First-principles data

[r2SCAN] wurtzite GaN (P63mc), B on Ga's site next to Mg on Ga's site, charge -1, C1 symmetry, local vibrational mode: the 6th highest of 8, in a phonon gap (remark: its lab check passed, but had no case like this): harmonic vibrational frequency = 468 cm-1, harmonic LVM frequency for ¹⁰B instead of ¹¹B at the defect B site = 472 cm-1
[r2SCAN+rVV10] otherwise clean Si(001)-2×1, loss peak (mostly the symmetric Si-H stretch of SiH2 bonded to two Si) in the infrared difference spectrum (after less before, reacting groups only, field normal to the surface, 20 cm-1 line width) of the step SiH2* → Si* + H2(g) (bridging the two atoms of one dimer (Si and Si)), 2.4 nm² cell (remark: the product may have lower forms): harmonic frequency = 2199 cm-1
[HSE06 at r2SCAN's lattice] alpha-quartz silicon(IV) oxide (P3221), carbon substitutional on oxygen next to lithium at an interstitial site, charge -1, C1 symmetry, local vibrational mode: the only one, in a phonon gap (remark: its lab check passed, but had no case like this): harmonic vibrational frequency = 1033 cm-1
[r2SCAN+rVV10] β-phase Si3N4 (0001) surface with areal densities of 6.0 NH2/nm² and 6.0 NH/nm², band of the twist of CH2 bonded to C and Si (mixed with the rock of CH3 bonded to C; the higher in wavenumber of 2 such; one mode per cell) at the reacting site after the step N-H* + Si(nPr)Cl3 → N-Si(nPr)Cl2* + HCl, 1.5 nm² cell (remark: such values missed their lab check in r2SCAN+rVV10; the product may have lower forms): harmonic frequency = 1227 cm-1, harmonic frequency with H replaced by D = 1000 cm-1
[r2SCAN] diamond-cubic Ge (Fd-3m), O on Ge's site, at the measured lattice, charge -2, Cs symmetry, local vibrational mode: the highest of 2, an asymmetric Ge-O-Ge stretch: harmonic vibrational frequency = 684 cm-1, harmonic wavenumber for a supercell of 64 lattice sites with single-k-point sampling = 672 cm-1, harmonic vibrational frequency with ¹⁸O substituted for ¹⁶O at the defect O atom = 648 cm-1
[PBEsol] hydroxylated β-Ga2O3(010), with 5.8 terminal OH and 5.8 bridging OH per nm², band of the O-H stretch of hydrogen-bonded OH bonded to two Ga (the 3rd highest in wavenumber of 4 such; 2 modes per cell), 1.4 nm² cell (remark: such values missed their lab check in r2SCAN+rVV10): intensity-weighted centroid of the harmonic frequencies = 2926 cm-1
[PBEsol at r2SCAN's lattice] bixbyite indium sesquioxide (Ia-3), hydrogen at an interstitial site, charge +1, C1 symmetry, local vibrational mode: the highest of 4, mainly a stretch of O-H (remark: rough, as the stretch pulls hard on its neighbours): harmonic vibrational frequency = 3012 cm-1
[RPBE at r2SCAN's lattice] wurtzite ZnO (P63mc), Cu on Zn's site next to F on O's site, charge +1, Cs symmetry, local vibrational mode: the 2nd highest of 2, in a phonon gap (remark: its lab check passed, but had no case like this): harmonic vibrational frequency = 295 cm-1
[PBEsol] hydroxylated monoclinic ZrO2(-111), with 2.3 terminal OH, 2.3 bridging OH and 2.3 H2O per nm², band of the free O-H stretch of hydrogen-bonded OH2 bonded to Zr (3 modes per cell), 1.3 nm² cell (remark: such values missed their lab check in r2SCAN+rVV10): intensity-weighted centroid of the harmonic frequencies = 3622 cm-1
[ωB97X-D3(BJ)] gaseous RuClBr⁺, quartet, cation of: bromochlororuthenium: harmonic normal-mode frequency no. 1 of 3 counted from the lowest = 95 cm-1, harmonic normal-mode frequency no. 2 of 3 counted from the lowest = 352 cm-1, harmonic normal-mode frequency no. 3 of 3 counted from the lowest = 486 cm-1
[r2SCAN+rVV10] hydroxylated α-Al2O3(0001) (15.3 bridging OH/nm²), band of the bend of OH bonded to two Al (mixed with the symmetric N-C stretch of CH3 bonded to N; rock of CH3 bonded to N; the higher in wavenumber of 2 such; 2 modes per cell) at the reacting site after the step O-H* + SiMe2(NMe2)2 → O-SiMe2(NMe2)* + HNMe2, 1.4 nm² cell (remark: such values missed their lab check in r2SCAN+rVV10; the product may have lower forms): intensity-weighted centroid of the harmonic frequencies = 1004 cm-1, harmonic frequency with H replaced by D = 778 cm-1
[PBEsol] a-HfO2 terminated by OH at an areal density of 6.7 nm⁻², band of the O-H stretch of OH bonded to two Hf (the 2nd highest in wavenumber of 3 such; 2 modes per cell), 1.2 nm² cell (remark: such values missed their lab check in r2SCAN+rVV10; one small patch, and a learned potential made the glass): intensity-weighted centroid of the harmonic frequencies = 3698 cm-1
[HSE06 at r2SCAN's lattice] magnesium monoxide (MgO) (Fm-3m), hydrogen at an interstitial site, charge +1, C3v symmetry, local vibrational mode: the 2nd highest of 2, a bend or wag of H across its bond to O, 2-fold degenerate: harmonic vibrational frequency = 1127 cm-1
[PBEsol at r2SCAN's lattice] indium gallium zinc oxide (InGaZnO4) (P2/m), oxygen vacancy next to hydrogen at an interstitial site, Ga and Zn ordered in rows, charge +1, Cs symmetry, local vibrational mode: the highest of 3, mainly a stretch of Ga-H: harmonic wavenumber for a supercell of 84 lattice sites with single-k-point sampling = 1076 cm-1
[r2SCAN] hafnium zirconate (HfZrO4) (Pc), carbon substitutional on oxygen next to hydrogen at an interstitial site, polar orthorhombic phase, Hf and Zr in alternate (001) planes, charge -3, at a 4-fold site of O, C1 symmetry, local vibrational mode: the 4th highest of 4 (remark: its lab check passed, but had no case like this; the structure may be metastable in r2SCAN; may lie within the host's longitudinal optical band): harmonic vibrational frequency = 830 cm-1, harmonic LVM frequency (defect carbon as ¹³C instead of ¹²C) = 806 cm-1
[r2SCAN+rVV10] AlN(10-10), with one NH2 on each top Al and one H on each top N, band of the N-H stretch of NH bonded to Al and Mo (one mode per cell) at the reacting site after the step N-H* + MoO2Cl2 → N-MoO2Cl* + HCl, 0.9 nm² cell (remark: the product may have lower forms): harmonic frequency = 3408 cm-1, anharmonic wavenumber estimated from a Morse potential = 3248 cm-1, harmonic frequency with H replaced by D = 2488 cm-1
[RPBE at r2SCAN's lattice] zinc-blende GaAs (F-43m), Be on Ga's site next to interstitial H, charge 0, C3v symmetry, local vibrational mode: the 2nd highest of 4, 2-fold degenerate: harmonic wavenumber for a supercell of 64 lattice sites with single-k-point sampling = 582 cm-1
[RPBE at r2SCAN's lattice] 4H-carborundum, gallium substitutional on silicon next to hydrogen at an interstitial site, 4H polytype, charge 0, C1 symmetry, local vibrational mode: the 2nd highest of 3, a bend or wag of H across its bond to C: harmonic vibrational frequency = 1322 cm-1
[PBEsol] a-Ta2O5 terminated by OH at an areal density of 4.7 nm⁻², band of the bend of OH bonded to Ta (the 2nd highest in wavenumber of 3 such; 2 modes per cell), 1.3 nm² cell (remark: such values missed their lab check in r2SCAN+rVV10; one small patch, and a learned potential made the glass): intensity-weighted centroid of the harmonic frequencies = 597 cm-1
[rev-vdW-DF2] W(110), with half a layer of O in threefold hollows (2×1), band of the antisymmetric W-O stretch of O bonded to three W (the higher in wavenumber of 2 such; 8 modes per cell), 1.1 nm² cell (remark: such values missed their lab check in r2SCAN+rVV10): intensity-weighted centroid of the harmonic frequencies = 429 cm-1